H7IrNa2 (C2/c) / r²SCAN+rVV10 / effective mass of electrons at an angle of 12° to the crystallographic a axis 0.47 m₀ / electron effective mass along the b axis 0.74 m₀ / electron effective mass at 12° from the normal to the ab plane 0.81 m₀
CsKMo3O10 (P-1) / r2SCAN meta-GGA / effective mass of electrons at an angle of 12° to the crystallographic a axis 9.2 m₀ / me* at 15° from c 16 m₀
Bi3TeCl7 (P3m1) / r²SCAN+rVV10 / in-plane electron effective mass m*ab 0.38 m₀ / electron effective mass along [001] 3.0 m₀
RaBe2Si2O7 (Pmn21) / r2SCAN meta-GGA / electron effective mass me* along the a direction 0.41 m₀ / electron effective mass along [001] 0.41 m₀ / electron effective mass along the b axis 0.42 m₀